{"compound": "exchange reaction BBr₃(g) + TiCl₄(g) → BBr₂Cl(g) + TiBrCl₃(g)", "method": "ωB97X-D3(BJ)", "singlet TS entropy with respect to the isolated reactants (step 1 of 2, 298 K, 1 bar) [J/(mol K)]": -160.3, "ZPE(TS) − ΣZPE(separated reactants) for step 1 of 2 on the singlet path [kJ mol⁻¹]": 0.4}
{"compound": "LiF surface with (100) orientation", "system": "ligand transfer F* + ZrCl4 → Cl* + ZrFCl3, which hands Cl to a top Li atom (originally bonded to 5 F), 1.18 nm² cell", "method": "r2SCAN+rVV10", "remark": "this method missed its lab check on barriers; no saddle was found", "forward activation barrier starting from the adsorbed reactant [eV]": 1.09}
{"compound": "reaction Ru(Me-amd)2(CO)2* → Ru(Me-amd)2(CO)* + CO* on Ru(10-15) precovered with 11.8 H per nm²", "system": "1.69 nm² cell, Me-amd: N,N'-dimethylacetamidinate", "method": "harmonic transition-state theory on RPBE//rev-vdW-DF2", "remark": "an adsorbed state may be short-lived; DFT didn't follow the whole path; may be too fast, as any rise to the separated fragments isn't counted", "log10 of the rate constant of the forward reaction in s⁻¹ at 200 °C": 8.6, "log10 of the rate constant of the forward reaction in s⁻¹ at 300 °C": 9.4, "log10 of the rate constant of the forward reaction in s⁻¹ at 400 °C": 10.0}
{"compound": "SiO₂(101) (α-cristobalite, 4.9 single silanols/nm²)", "system": "band of the O-H stretch of OH bonded to Si (one mode per cell) at the reacting site before the step O-SiMe3* + SiH(NMe2)3 → O-SiH(NMe2)2* + SiMe3(NMe2) (earlier: SiMe3(NMe2) binds at O-H and loses NMe2 as HNMe2), 1.6 nm² cell", "method": "DFT-PBEsol", "remark": "not checked against measurements", "IR intensity per cell from the dynamic dipole normal to the surface [km/mol]": 30}
{"compound": "exchange reaction WO(CH₃)₃F(g) + Al(CH₃)₃(g) → WO(CH₃)₄(g) + Al(CH₃)₂F(g)", "method": "ωB97M-V//ωB97X-D3(BJ)", "transmission coefficient κ (Eckart tunneling, highest TS, 100 °C)": 1, "transmission coefficient κ (Eckart tunneling, highest TS, 200 °C)": 1, "transmission coefficient κ (Eckart tunneling, highest TS, 300 °C)": 1, "transmission coefficient κ (Eckart tunneling, highest TS, 400 °C)": 1}
{"compound": "cubic Y₂O₃", "system": "Ca_Y–Hf_Y, charge +1, spin 1/2, on the Y site with 6 O at a mean 2.28 Å and the Y site with 6 O at a mean 2.28 Å, about C1 symmetry, nucleus: O with 4 Y at 2.25 to 2.33 Å, 2.85 Å from the atom with the most spin", "method": "DD-PBE0 on HSE06 geometries", "remark": "the sign means little, as η is near 1", "¹⁷O quadrupolar coupling constant C_Q [MHz]": 0.84}
{"compound": "bare (0001)-oriented slab of hexagonal La₂O₃", "system": "Cl atom (in Cl3Si; bonded to Si, and to La of the surface; one of 3 alike) of reacted SiCl4 (split into Cl3Si (on La and O) and Cl (on La)), coverage 0.83 per nm²", "method": "r2SCAN on r2SCAN+rVV10 geometries", "remark": "other products may be lower; a little less sure, as it converged slowly", "final-state partial charge on Cl from Bader analysis, including the charge of the core hole [e]": 0.02, "extra electrons in the adsorbate's Bader volumes with the core hole relative to the ground state (overestimate of charge transfer)": 0.14}
{"compound": "amorphous In-Zn mixed oxide with a molar In-to-Zn ratio of 1:2", "system": "O atom (bonded to 1 In and 3 Zn at 1.96 to 2.09 Å), defect-free, quenched sample 4", "method": "DFT (r2SCAN)", "remark": "such values missed their lab check; a learned potential made the glass", "electric quadrupole coupling constant C_Q of the O-17 nucleus [MHz]": 1.82, "asymmetry parameter of the nuclear quadrupole interaction": 0.33}
{"compound": "amorphous Ga-Zn oxide (Ga:Zn = 1:1)", "system": "O atom (bonded to 2 Ga and 1 Zn; 3.21 Å from the defect) at an O vacancy (charge +2; the missing O was bonded to 2 Ga and 1 Zn; nearest metals Ga at 1.8 Å, Zn at 2.5 Å, Ga at 2.6 Å, Ga at 2.7 Å and Ga at 3.4 Å)", "method": "HSE06 on r2SCAN geometries", "remark": "such values missed their lab check; a learned potential made the glass; includes a lasting rearrangement of the glass", "electric quadrupole coupling constant C_Q of the O-17 nucleus [MHz]": 4.74}
{"compound": "amorphous Al₂SiO₅ network", "system": "reaction Al-O + NH3 → Al-NH2 + H-O of one molecule with one Al-O bond, at one 1.8 Å bond picked as typical, with the attacked Al bonded to 4 O, and the leaving O to 1 Si and 2 Al at angles of 92° and 138° to the bond, before the molecule comes", "method": "r2SCAN+rVV10", "remark": "a learned potential made the glass", "Bader effective charge of the Al being attacked [e]": 2.49, "net atomic charge of the leaving O from Bader analysis [e]": -1.67}
{"compound": "amorphous oxide with a metal composition of In:Ga:Zn = 4:2:3", "system": "O atom (neighbours Zn at 2.01 Å (which has 5 O), In at 2.15 Å (5 O), In at 2.22 Å (6 O), In at 2.24 Å (5 O)), defect-free, quenched sample 5, 1 eV broadening, energy scale calibrated to ZnO's measured peak", "method": "r2SCAN with half a core hole", "remark": "such values missed their lab check; a learned potential made the glass", "E_onset (O K-edge, σ = 0.25 Mb) [eV]": 531.52, "O K-edge XAS centroid (528–548 eV) [eV]": 538.50, "1st peak energy in O K-XANES (of 3 peaks) [eV]": 533.3, "energy of the 2nd of 3 peaks in the O K-edge XANES [eV]": 539.1, "position of the 3rd of 3 oxygen K-edge X-ray absorption peaks [eV]": 542.0}
{"compound": "Tl-doped InSb (F-43m, 4.5×10²⁰ cm⁻³, 3.12% of In sites substituted)", "system": "periodic array of neutral dopants, at the undoped r2SCAN+rVV10 lattice, no spin-orbit coupling", "method": "DFT (r2SCAN)", "remark": "not checked against measurements", "cell volume times rms matrix element of the dopant potential between conduction states separated by 0.83 Å⁻¹ and lying 0.74 eV from the band edge [eV Å³]": 67}
{"compound": "H* release from Mo((CH₃)₃CN)2(N(CH₃)₂)2* to form Mo((CH₃)₃CN)2(CH₃NCH₂)(N(CH₃)₂)* on Mo(321) bearing a coadsorbed O layer of 7.8 atoms per nm²", "system": "1.67 nm² cell", "method": "RPBE//rev-vdW-DF2", "remark": "the layer rearranges into a higher form than its reference, and a lower one may exist; the clean surface's value is doubtful", "transition-state energy relative to that on the clean surface, both referenced to the gas phase [eV]": 2.34}
{"compound": "cubic RuSi", "space_group": "Pm3̄m", "system": "in shear on (001) along [100], other stresses relaxed", "method": "DFT (r2SCAN)", "elastic strain energy per atom at a shear strain of 1.4% [meV per atom]": 0.6, "elastic strain energy per atom at a shear strain of 3.5% [meV per atom]": 3.7, "elastic strain energy per atom at a shear strain of 7% [meV per atom]": 16.5, "elastic strain energy per atom at a shear strain of 10.5% [meV per atom]": 39.5}
{"compound": "S-doped AlAs (F-43m, 3.4×10²⁰ cm⁻³, 1.56% of As sites substituted)", "system": "periodic array of neutral dopants, at the undoped r2SCAN lattice, no spin-orbit coupling", "method": "HSE06 on r2SCAN geometries", "remark": "this method missed its lab check", "rigid-band electron optical effective mass of the undoped host at equal carrier density [m_0]": 0.366, "unscreened plasma energy of the undoped host in the rigid-band approximation at the same electron concentration [eV]": 1.13}
{"compound": "SiH3 adsorbed on Si-terminated Mo3Si(110) precovered with 7.4 Br per nm²", "system": "1.35 nm² cell", "method": "r2SCAN+rVV10//rev-vdW-DF2", "remark": "the same calculation in rev-vdW-DF2 missed its lab check on clean surfaces; the layer rearranges into a higher form than its reference, and a lower one may exist; an adsorbed state may be short-lived", "reaction energy of formation from gaseous SiH₄ and gaseous H₂ [eV]": 0.25, "coverage-induced change in adsorption energy from the clean surface (positive if weaker) [eV]": 1.57}